First-principles data

When NbVW2 [P2/m, No. 10] ([010] axis strained uniaxially by -1.2%) is calculated with DFT-PBE, the longest W bond length in the first coordination shell is 3.233 Å and the mean lateral strain ε_lat is 0.431 %.
We ran DFT (r2SCAN) on KHF2 [I4/mcm] and found that its calculated band gap Eg is 8.4 eV.
We ran optB88-vdW on Cs2PtC2 [P-3m1, No. 164] (remark: doubtful) and found that its conduction-band effective mass is 0.34 m_e.
We ran DFT-PBE on ordered CdSe0.5Te0.5 [P3m1, No. 156] (under biaxial strain of +2.25% in the (0001) plane) and found that its minimum optical phonon frequency ω_min at the Γ point (imaginary modes negative) is 31.56 cm-1.